Compound  Case  Theory  Remark  Out-of-plane electric field in the film (negative if it opposes the polarization) [MV/cm]
w-ZnO(0001) parallel-plate capacitor (WSi2(110) plates, shorted, V = 0)  8 cation planes, tetragonal WSi2 under the strain needed to match the film, sharp single-domain model  RPBE on r2SCAN+rVV10 geometries  not checked against measurements; the electrode is strained by up to 5.8%; carriers spilled into the film in r2SCAN+rVV10, so barriers and fields reflect a pinned band edge, not the interface  5.5
short-circuited metal-ferroelectric-metal capacitor with (001)-oriented Pca21 Hf0.5Zr0.5O2 and RuAl(110) electrodes  film thickness 8 cation planes, chemically ordered alloy, CsCl-structured RuAl strained in-plane to match the film, atomically sharp interfaces, single-domain state, P measured from cubic fluorite  TASK on r2SCAN+rVV10 geometries  not checked against measurements  0.3
short-circuited NbN(001)/Hf0.5Zr0.5O2(001)/NbN(001) heterostructure with Hf0.5Zr0.5O2 in the polar orthorhombic phase (Pca2_1)  8 cation layers, ordered alloy, rock-salt NbN strained to match the film, abrupt interfaces, single domain, polarization referenced to cubic fluorite  r2SCAN+rVV10  not checked against measurements; the electrode is strained by up to 6.6%; the film became distorted at an interface  -6.5
zero-bias MIM junction of FE Hf0.5Zr0.5O2(001) (Pca2_1) with Pt(111) on both sides  8 cation layers thick, ordered alloy, fcc Pt strained to match the film, abrupt interfaces, single domain, polarization relative to cubic fluorite  r2SCAN+rVV10  not checked against measurements; the electrode is strained by up to 5.7%; an electrode reconstructed  2.3
short-circuited TaN(001)/Hf0.5Zr0.5O2(001)/TaN(001) heterostructure with Hf0.5Zr0.5O2 in the polar orthorhombic phase (Pca2_1)  8 cation layers, ordered alloy, rock-salt TaN strained to match the film, abrupt interfaces, single domain, polarization referenced to cubic fluorite  PBEsol on r2SCAN+rVV10 geometries  not checked against measurements; the electrode is strained by up to 6.9%  -2.4
Fe(001)/P4mm-KNbO3(001)/Fe(001) junction in short circuit  tFE = 17 cation layers, NbO2-terminated, BCC Fe strained to the ferroelectric's lattice, sharp interfaces, single domain  PBEsol on r2SCAN+rVV10 geometries  not checked against measurements; sensitive to the k-mesh; carriers spilled into the film in r2SCAN+rVV10, so barriers and fields reflect a pinned band edge, not the interface  -2.0
shorted capacitor of wurtzite Al0.67Sc0.33N (0001) on Pt(111) and under W-ended WN(0001)  8 cation planes thick, ordered alloy with zigzag chains of the rarer cation, fcc Pt and NiAs-type WN strained to fit the film, abrupt single-domain model, polarized toward the top interface  r2SCAN+rVV10  not checked against measurements  -1.8
zero-bias MIM junction of FE ZrO2(001) (Pca2_1) with Ti(0001) on both sides  8 cation layers thick, hcp Ti strained to match the film, abrupt interfaces, single domain, polarization relative to cubic fluorite  RPBE on r2SCAN+rVV10 geometries  not checked against measurements; the film became distorted at an interface  -1.7